WMoCr [I4mm] by r2SCAN → unscreened plasma energy of free electrons 5.10 eV, lowest plasmon 10.81 eV, sunlight absorbed by an opaque piece 35 %, daylight through a 10 nm film 13 %, width of hyperbolic range 0.00 eV, mean interband ε2 from 800 to 2500 nm 66
SnRuS [P2$_1$/c] by r2SCAN → mean Bader basin volume (Sn) 21.1 Å³, mean Bader basin volume (Ru) 16.9 Å³, mean Bader basin volume (S) 18.7 Å³
Cs$_4$PdAs$_2$S$_8$ [P$\bar{1}$] by r²SCAN with spin–orbit coupling → valence spin splitting 0.00 meV, valence spin splitting coefficient α 0.00 eV Å, conduction spin splitting 0.00 meV, conduction spin splitting coefficient α 0.00 eV Å
Ni$_2$RhSb$_6$ [P$\bar{3}$1m] by r2SCAN → interband ε2 (3 eV) 19, interband ε2 (5 eV) 6.7
Cs$_2$AuBr$_5$ [I4mm] by r²SCAN+rVV10 shifted to the HSE06 gap → refractive index at long wavelengths 2.32, electronic permittivity 5.36, refractive index at 589 nm 1.95, birefringence at long wavelengths 0.599, birefringence at 589 nm 0.082, onset of direct absorption at 1 per μm 1.76 eV
K$_2$Cu$_2$GeS$_4$ [P2/c] by r2SCAN → energy above hull 8 meV/atom, cohesive energy 3.62 eV/atom, density 3.49 g/cm³
Fe$_3$Pt [Cmcm] by r2SCAN → mean Bader basin volume (Fe) 11.2 Å³, mean Bader basin volume (Pt) 18.4 Å³
ZrTa$_4$Nb [P$\bar{3}$m1] by r2SCAN → plasma frequency 6.48 eV, rms Fermi velocity 4.68 ×10⁵ m/s, resistivity times mean free path 6.04 ×10⁻¹⁶ Ω m², lowest plasma frequency 6.29 eV, highest plasma frequency 6.85 eV, resistivity times mean free path along best axis 5.76 ×10⁻¹⁶ Ω m²
FrAlH4 [I41/amd] by HSE06 → computed least direct gap 5.66 eV, computed band gap with spin-orbit coupling 5.51 eV, computed least direct gap with spin-orbit coupling 5.64 eV
Ce2PaHfN4 [P2/m] by HSE06 → sizes of the largest moments within atomic spheres (Ce) 0.92 μB
YPd$_2$In$_2$ [P4/nmm] by r2SCAN → mean Bader basin volume (Y) 17.4 Å³, mean Bader basin volume (Pd) 23.3 Å³, mean Bader basin volume (In) 21.3 Å³
RbMgTiF6 [Imma] by r²SCAN+U → mean Bader charge (Rb) 0.94 e, mean Bader charge (Mg) 1.79 e, mean Bader charge (Ti) 2.21 e, mean Bader charge (F) -0.82 e